First-principles data

Within RPBE, the (001) facet of AlIr2Y2 (Immm, No. 71) is found to have a barrier to splitting adsorbed N2 in RPBE of 2.30 eV, a transition-state energy for splitting N2 in RPBE of 2.10 eV, an adsorption energy of whole N2 in RPBE of -0.20 eV and an energy of N2's fragments side by side in RPBE of 1.42 eV.
The (101) surface of NdNiAl (Pnma) was studied in RPBE (remark: on (101), nearest to Ni), where its barrier to splitting adsorbed N2 in RPBE equals 0.58 eV and its transition-state energy for splitting N2 in RPBE equals -0.11 eV.